Calculated properties

hexagonal Laves phase zirconium dialuminide
functional: hybrid DFT (HSE06)
bulk modulus K at the HSE06 level: 121 GPa
shear modulus (HSE06): 99 GPa
E (HSE06): 233 GPa

KLiTe [#129]
functional: hybrid DFT (HSE06)
bulk modulus K at the HSE06 level: 20.4 GPa
shear modulus (HSE06): 13 GPa
E (HSE06): 31 GPa

Ba2V2O7 (barium pyrovanadate) [#2]
functional: hybrid DFT (HSE06)
bulk modulus K at the HSE06 level: 42 GPa
shear modulus (HSE06): 19 GPa
E (HSE06): 50 GPa

AlVO3 [R-3]
functional: hybrid DFT (HSE06)
bulk modulus K at the HSE06 level: 243 GPa
shear modulus (HSE06): 117.3 GPa
E (HSE06): 303 GPa

LiAgO [#139]
functional: hybrid DFT (HSE06)
bulk modulus K at the HSE06 level: 68.9 GPa
shear modulus (HSE06): 25 GPa
E (HSE06): 67 GPa

CdBeSi2N4 [#82]
functional: hybrid DFT (HSE06)
bulk modulus K at the HSE06 level: 207 GPa
shear modulus (HSE06): 120 GPa
E (HSE06): 302 GPa

GeSiS3 [#14]
functional: HSE06+D3
remark: relaxed again to an a axis 10% shorter than its try's
bulk modulus K at the HSE06 level: 30 GPa
G: 17.6 GPa
E (HSE06): 44 GPa